formula	case	method	remark	result
β-Si3N4(0001) with surface group densities of 6.0 nm⁻² for NH2 and 6.0 nm⁻² for NH	etch step (*N)2(*NH)SiCl + H2O(g) → (*N)2(*NH)Si(OH) + HCl(g) (H2O replacing Cl), lateral cell size: 1.50 nm²	rev-vdW-DF2//r²SCAN+rVV10	not checked against measurements; a better way to the gas may need less	E_des of the gaseous product 0.24 eV
Si(100)-2×1 with each dimer capped by one NH2 and one H and all NH2 aligned along one side of the row	etch step (*Si)2(*SiH)Si(NH2) + HF(g) + HF(g) → (*Si)(*SiH)SiF(NH2) + *SiH + HF(g) (HF breaking the Si-Si back bond, with a second HF as the proton's relay), lateral cell size: 1.18 nm²	HSE06-D3(BJ)//r²SCAN+rVV10	not checked against measurements; a better way to the gas may need less	E_des of the gaseous product 0.36 eV
hydroxylated α-cristobalite SiO2(101) with 4.9 single silanols per nm²	reaction O-Co(C5H5)* + HCOOH → O-Co(O2CH)* + CpH (co-reactant's ligand exchange; following O-H* + CoCp2 → O-Co(C5H5)* + CpH; the grafted Co is bonded to one O and one OH of the surface), 1.63 nm² simulation cell	ωB97M-V//r²SCAN+rVV10	not checked against measurements; the reference surface isn't in its lowest form	energy required to desorb the gaseous product 0.13 eV
Ge(111), with one H on each top Ge atom	etch step (*Ge)GeBr3 + Br(g) → *Ge• + GeBr4(g) (Br• breaking the last Ge-Ge back bond; once the site has reacted with 2 HBr), 1.25 nm² cell	HSE06-D3(BJ)//r²SCAN+rVV10	not checked against measurements; its electronic state is in doubt	E_des(product) 0.65 eV
hydroxylated monoclinic HfO2(-111) with 2.3 singly coordinated (terminal) OH, 2.3 bridging OH and 2.3 H2O per nm²	reaction O-H* + ZrCp(NMe2)3 → O-Zr(C5H5)(NMe2)2* + HNMe2 (first ligand exchange), 1.31 nm² simulation cell	ωB97M-V//r²SCAN+rVV10	not checked against measurements; includes a rearrangement after desorption	energy required to desorb the gaseous product -0.37 eV
pristine (111) facet of bixbyite-phase Y2O3	etch step *OH + *OH → *O + H2O(g) (H2O forming from OH and a neighbouring OH; once the site has reacted with 2 HBr), lateral cell size: 1.94 nm²	HSE06-D3(BJ)//r²SCAN+rVV10	not checked against measurements; a better way to the gas may need less	E_des of the gaseous product 1.32 eV
Ta(110) whose terrace holds 7.3 F atoms per nm²	etch step *TaOF + *F → TaOF2(g) (the Ta is an adatom, and takes F from the terrace), in-plane supercell area: 1.23 nm2	rev-vdW-DF2//r²SCAN+rVV10	not checked against measurements; the open-shell product is less sure	E_des(product) 4.08 eV